Simulation summary

When YIrAl₂ (Cmcm) is calculated with r²SCAN, the DOS at the Fermi level (SOC included) is 0.57 per eV per atom and the cohesive energy with SOC is 5.34 eV/atom.
We ran r²SCAN on BaGa₂Al₂ (P4/nmm) and found that its occupation n_3p per Al atom is 2.2 and its centroid of the occupied Al 3p PDOS (EF = 0) is -3.40 eV.
We ran r²SCAN on VRuIrPt (Pmmm) and found that its elastic constant C44 is 235 GPa, its elastic constant C55 is 247 GPa and its elastic constant C66 is 265 GPa.
We ran r2SCAN+rVV10 on KLiNpSe₃ (P2₁/m) and found that its electron density-of-states effective mass is 17 m₀, its conduction band effective density of states Nc at 300 K is 1.7e+21 per cm³, its energy separation to the next conduction band of the same spin is 0.05 eV, its effective mass of holes is 2.9 m₀, its mdh* is 3.4 m₀ and its NV (300 K) is 1.5e+20 per cm³.